Calculated properties

Compound & Space group & Case & Functional & Remark & Result \\
\hline
Pb4SnSe3Te2 & R3m, no. 160 & +0.75% biaxial strain in the (11-20) plane & r²SCAN & doubtful: the cells may differ in a second way, such as a distortion that only some of them made, so their differences needn't come from the stated change & strain energy -0.868 meV per atom; mean in-plane normal stress in the tension-positive convention 0.219 GPa \\
HfRuRhIn & P-43m & +1.5% biaxial strain in the (111) plane & GGA-PBEsol & - & strain energy 8.345 meV per atom; mean in-plane normal stress in the tension-positive convention 5.541 GPa \\
karrooite (MgTi2O5) & Cmcm & +1.6% biaxial strain in the (010) plane & PET-OMAD-S (machine-learned potential) & - & strain energy 5.001 meV per atom; mean in-plane normal stress in the tension-positive convention 4.342 GPa \\
silicon(IV) selenide & P-3m1, no. 164 & +2.25% biaxial strain in the (0001) plane & MACE-MPA-0+D3(BJ) (machine-learned potential) & - & strain energy 11.89 meV per atom; mean in-plane normal stress in the tension-positive convention 3.909 GPa \\
WFeRu6 & P4/mmm, no. 123 & +2.25% shear strain between [001] and [110] & PET-OMat-S (machine-learned potential) & not the ground state & strain energy 4.156 meV per atom; τ 4.310 GPa \\
SrCaMg2Zn2Ge4 & C222, no. 21 & +2% uniaxial strain along [001], other dimensions held & GGA-PBEsol & - & strain energy 1.887 meV per atom; σ (uniaxial, tension positive) 1.616 GPa \\
Fe4ZnGa3 & R-3m, no. 166 & -2.4% uniaxial strain along [1-100], other dimensions held & PET-OMat-S (machine-learned potential) & - & strain energy 5.891 meV per atom; σ (uniaxial, tension positive) -7.242 GPa \\
NbSeSH & R3m & -4.5% uniaxial strain along [11-20], other dimensions held & PET-OMat-S+D3(BJ) (machine-learned potential) & - & strain energy 25.18 meV per atom; σ (uniaxial, tension positive) -12.08 GPa \\